- Sc2TeSe (space group R-3m): DFT-PBEsol enthalpy of formation -1.44 eV/atom
- V₃Al₃N₈ (space group #174), uniaxial [1-100] strain of +0.8%: DFT-PBEsol unit-cell edge length c 3.111 angstrom, mass per unit volume 3.300 g/cm3, ⟨dNN⟩ 1.777 angstrom, minimum first-shell coordination distance d_min of N 1.729 angstrom, longest N bond length in the first coordination shell 1.930 angstrom, mean lateral strain ε_lat -0.305 %
- ordered Hf₀.₅Zr₀.₅N (space group #123), at 6 gigapascals: RPBE density of electronic states g(E) within roughly 0.2 eV on either side of the Fermi level 0.318 states/eV per atom, average Fermi velocity 9.833 10⁵ m/s
- PtCoRuSi₆ (space group #156), under +2.25% shear between [1-100] and [0001]: DFT (LDA) density of electronic states g(E) within roughly 0.2 eV on either side of the Fermi level 0.382 states/eV per atom